C$_4$H$_3$Cl$_2$NS (space group P2$_1$/c, No. 14), at 6 GPa | rVV10 | mean electron mass: 1.13 electron masses
FeMnO$_3$ (space group P2$_1$/m, No. 11) | r2SCAN meta-GGA | density of states within about 0.2 eV of the Fermi level: 0.207 states/eV per atom | spin polarisation near the Fermi level: -59.96 % | largest spin moment on one atom: 3.740 μB
Y2MnPt3Si4 (space group P-4m2) | r2SCAN meta-GGA | density of states within about 0.2 eV of the Fermi level: 0.427 states/eV per atom | shear modulus (Hill average): 69.81 GPa | Young's modulus (Hill average): 183.8 GPa | elastic constant C11: 263.0 GPa | elastic constant C12: 101.6 GPa | elastic constant C13: 131.8 GPa
Sn$_2$PtS$_3$Se$_3$ (space group P3m1, No. 156) | CHGNet 0.3.0+D3(BJ) (machine-learned potential) (remark: doubtful: it relaxed to a cell whose proportions differ from the given one's by over 8%) | volume: 21.5 Å³ per atom
Sn5CdTe6 (space group C2/m), +3% uniaxial strain along [010] | r2SCAN meta-GGA | energy relative to the unstrained cell: 4.297 meV/atom | uniaxial stress, positive in tension: 1.489 GPa
TaW$_4$Co$_4$ (space group I4/mmm, No. 139), constrained to the TaW$_4$Mo$_4$ lattice | r2SCAN meta-GGA | transverse speed of sound in a polycrystal: 2.089 km/s | elastic Debye temperature: 275.9 K
TaSe$_2$ (space group R$\bar{3}$m, No. 166), constrained to the TaS$_2$ lattice | HSE06+D3(BJ) | density of states within about 0.2 eV of the Fermi level: 0.356 states/eV per atom
CsAuMnTe$_2$ (space group Cmme, No. 67), parallel spin alignment | r2SCAN meta-GGA | volume: 35.7 Å³ per atom